DFT results

atomic H adsorbed on Rh(211) precovered with 2.2 (EtCp) per nm², 1.78 nm² cell by rev-vdW-DF2 (remark: this method missed its lab check on clean surfaces; the search may have missed a lower arrangement of the layer; the clean surface's cell may differ in width) → change in adsorption energy from the clean surface (positive if weaker) 0.06 eV
Ru(C6H6)(chd) adsorbed on Al-terminated RuAl(100) precovered with 22.3 Ru per nm², 1.61 nm² cell, chd: 1,3-cyclohexadiene by r2SCAN+rVV10//rev-vdW-DF2 (remark: the same calculation in rev-vdW-DF2 missed its lab check on clean surfaces; the surface itself rearranges; may include the slab's own magnetism; an adsorbate's ring lies on the surface, and has nearly left its metal; it may split as it lands; the search may have missed a lower arrangement of the layer; it binds differently on the clean surface) → change in adsorption energy from the clean surface (positive if weaker) -6.26 eV
OOH adsorbed on Ru(0001) precovered with 3.1 Me-amd per nm², 1.59 nm² cell, Me-amd: N,N'-dimethylacetamidinate by r2SCAN+rVV10//rev-vdW-DF2 (remark: the same calculation in rev-vdW-DF2 missed its lab check on clean surfaces; an adsorbed state may be short-lived; a bond is so stretched that an adsorbate may be little more than its pieces; includes a transfer of charge that depends on the cell, and is probably overstated; the clean surface was searched harder than the layer; the clean surface's cell may differ in width) → change in adsorption energy from the clean surface (positive if weaker) 0.19 eV
CH<sub>3</sub>CHOH(ad) on a Mo(110) slab preloaded with 2.3 C5H4Et groups per nm², periodic surface cell of 1.75 square nanometres by rev-vdW-DF2 (remark: this method missed its lab check on clean surfaces; the clean surface's cell may differ in width) → change in adsorption energy from the clean surface (positive if weaker) 0.34 eV
SiH<sub>3</sub>Cl adsorbed on Si-terminated CoSi<sub>2</sub>(111) precovered with 3.4 (EtCp) per nm², periodic surface cell of 1.49 square nanometres by r2SCAN+rVV10//rev-vdW-DF2 (remark: the same calculation in rev-vdW-DF2 missed its lab check on clean surfaces; the layer has a lower arrangement that the search missed; the clean surface's cell may differ in width) → change in adsorption energy from the clean surface (positive if weaker) -0.05 eV
SiH3N(CH3)2 adsorbed on Ni-terminated δ-Ni2Si(100) (axes b < a < c) precovered with 22.9 Ni per nm², periodic surface cell of 1.05 square nanometres by rev-vdW-DF2 (remark: this method missed its lab check on clean surfaces; a pose with a barely broken bond is lower; an adsorbed state may be short-lived; it may split as it lands; the clean surface was searched harder than the layer) → change in adsorption energy from the clean surface (positive if weaker) 0.21 eV
SiHI<sub>2</sub> on iPr-dad-precovered Ni/Si-terminated NiSi(111) (0.6 iPr-dad/nm²), 1.54 nm² cell, iPr-dad: 1,4-diisopropyl-1,4-diazabutadiene by optB88-vdW//rev-vdW-DF2 (remark: the same calculation in rev-vdW-DF2 missed its lab check on clean surfaces; an adsorbed state may be short-lived; the clean surface's cell may differ in width) → change in adsorption energy from the clean surface (positive if weaker) -0.11 eV
AlH(CH<sub>3</sub>) adsorbed on an Al/Ni-terminated NiAl(110) slab already carrying 3.0 Me-amd per nm², 1.64 nm² cell, Me-amd: N,N'-dimethylacetamidinate by r2SCAN+rVV10//rev-vdW-DF2 (remark: the same calculation in rev-vdW-DF2 missed its lab check on clean surfaces; the clean surface's cell may differ in width) → change in adsorption energy from the clean surface (positive if weaker) 0.02 eV
AlH(CH<sub>3</sub>)<sub>2</sub> adsorbate on the Al termination of Al<sub>3</sub>Ti(110) with an existing N(CH<sub>3</sub>)<sub>2</sub> adlayer (3.6 N(CH<sub>3</sub>)<sub>2</sub> nm⁻²), periodic surface cell of 1.4 square nanometres by optB88-vdW//rev-vdW-DF2 (remark: the same calculation in rev-vdW-DF2 missed its lab check on clean surfaces; the layer rearranges into a higher form than its reference, and a lower one may exist; an adsorbed state may be short-lived; it may split as it lands; it binds differently on the clean surface) → change in adsorption energy from the clean surface (positive if weaker) 0.18 eV
OH adsorbed on (111)-oriented iridium after prior adsorption of 1.9 C₅H₅ groups per nm², periodic surface cell of 1.61 square nanometres by optB88-vdW//rev-vdW-DF2 (remark: the same calculation in rev-vdW-DF2 missed its lab check on clean surfaces; the layer has a lower arrangement that the search missed; the clean surface's cell may differ in width) → change in adsorption energy from the clean surface (positive if weaker) -0.12 eV
SiCl<sub>4</sub> on CoSi(100) with mixed Co/Si termination and an iPr-amd precoverage of 1.3 per nm², 1.56 nm² cell, iPr-amd: N,N'-diisopropylacetamidinate by RPBE//rev-vdW-DF2 (remark: the same calculation in rev-vdW-DF2 missed its lab check on clean surfaces; the clean surface's cell may differ in width) → change in adsorption energy from the clean surface (positive if weaker) 0.97 eV
PF<sub>3</sub> on Si-terminated PtSi(011) (cell axes b < a < c) pre-covered with 10.1 Si/nm², periodic surface cell of 1.58 square nanometres by rev-vdW-DF2 (remark: this method missed its lab check on clean surfaces; it binds differently on the clean surface) → change in adsorption energy from the clean surface (positive if weaker) 0.15 eV